DFT results

F/Si(100) at a coverage of 13.5 atoms/nm² (starting from the clean p(2×2) buckled-dimer surface), one impact of a neutral 25 eV Ne atom, perpendicular incidence, path 0.72 Å from F lying 1.0 Å above the top and 1.81 Å from Si lying 0.2 Å below the top, slab temperature 0 K by r2SCAN+rVV10 on r2SCAN geometries (remark: not checked against measurements; one trajectory, not a mean; too near zero to tell its sign) -> lasting energy change (of the relaxed slab and whatever left it, at rest, over the untouched slab and the free projectile) -0.06 eV
F-bearing amorphous SiO2, rearranged, one impact of a neutral 35 eV Ar atom, at normal incidence onto a 0 K slab, aimed 0.1 Å from the highest Si, flight line 0.89 Å from F (height 0.8 Å above the top) and 0.10 Å from Si (depth 0.4 Å below the top) by PBEsol on r2SCAN geometries (remark: not checked against measurements; one trajectory, not a mean; a learned potential made the glass) -> lasting energy change (of the relaxed slab and whatever left it, at rest, over the untouched slab and the free projectile) 3.51 eV